Crystal; System; Theory; Remark; Result
Co(acac)2 + SiH2Cl2 → Co(SiHCl2)(acac) + Hacac (gas-phase silylation); Hacac: acetylacetone (enol), acac: acetylacetonate; ωB97X-D3(BJ); -; "entropy of reaction at 298 K and 1 bar 42.2 J/(mol K); ZPE correction to ΔH_rxn 5.8 kJ mol⁻¹"
protonolysis reaction BBr3(g) + CH3CH2OH(g) → BBr2OCH2CH3(g) + HBr(g); -; ωB97X-D3(BJ); -; "entropy of reaction at 298 K and 1 bar -12.2 J/(mol K); ZPE correction to ΔH_rxn -7.0 kJ mol⁻¹"
gas-phase reaction HfI4 + NH3 → HfI3(NH2) + HI; -; PBE0-D3(BJ); not checked against measurements; reaction entropy at 298 K and 1 bar 37 J/(mol K)
homogeneous gas reaction in which TaH2I3 and AlH3 swap ligands to yield TaH3I2 and AlH2I; -; ωB97X-D3(BJ); -; "entropy of reaction at 298 K and 1 bar 35.7 J/(mol K); ZPE correction to ΔH_rxn 0.8 kJ mol⁻¹"
gas-phase protonolysis SiCl(CH3)2(N(CH3)2) + HCl → SiCl2(CH3)(N(CH3)2) + CH4; -; ωB97X-D3(BJ); -; "entropy of reaction at 298 K and 1 bar 0.1 J/(mol K); ZPE correction to ΔH_rxn 7.4 kJ mol⁻¹"
the gas-phase ligand exchange Rh(Me-amd)(CO)2 + SiH3N(CH3)2 → Rh(N(CH3)2)(CO)2 + SiH3N(C(CH3)(NCH3))(CH3); Me-amd: N,N'-dimethylacetamidinate; ωB97X-D3(BJ); -; "entropy of reaction at 298 K and 1 bar 4.5 J/(mol K); ZPE correction to ΔH_rxn 0.2 kJ mol⁻¹"
gas-phase reaction MoH2Cp2 + SiCl(OSiH3)3 → MoH2CpCl + Si(OSiH3)3(cyclo[CHCHCHCHCH]); "second reactant: a molecular model of a chloride; surface modeled: silica"; ωB97X-D3(BJ); -; entropy of reaction at 298 K and 1 bar 16.8 J/(mol K)
protonolysis reaction Pt(CH2CHCH2)2(g) + HI(g) → Pt(CH2CHCH2)I(g) + CH3CHCH2(g); -; ωB97X-D3(BJ); -; "entropy of reaction at 298 K and 1 bar 53.3 J/(mol K); ZPE correction to ΔH_rxn 10.9 kJ mol⁻¹"
gas-phase protolysis Ir(CH2CHCHCH2)Cp + HI → Ir(CH2CHCHCH2)I + CpH; -; ωB97X-D3(BJ); -; "entropy of reaction at 298 K and 1 bar 47.3 J/(mol K); ZPE correction to ΔH_rxn 8.5 kJ mol⁻¹"
the gas-phase protolysis GaF3 + PH3 → Ga(PH2)F2 + HF; -; ωB97X-D3(BJ); -; "entropy of reaction at 298 K and 1 bar 9.4 J/(mol K); ZPE correction to ΔH_rxn 2.1 kJ mol⁻¹"
protonolysis reaction Si(CH3)3(OH)(g) + H2O(g) → Si(CH3)2(OH)2(g) + CH4(g); -; ωB97X-D3(BJ); -; "entropy of reaction at 298 K and 1 bar -14.6 J/(mol K); ZPE correction to ΔH_rxn 3.4 kJ mol⁻¹"
the gas-phase ligand exchange MoHCl4 + AlH3 → MoH2Cl3 + AlH2Cl; -; ωB97X-D3(BJ); -; "entropy of reaction at 298 K and 1 bar 27.7 J/(mol K); ZPE correction to ΔH_rxn 0.5 kJ mol⁻¹"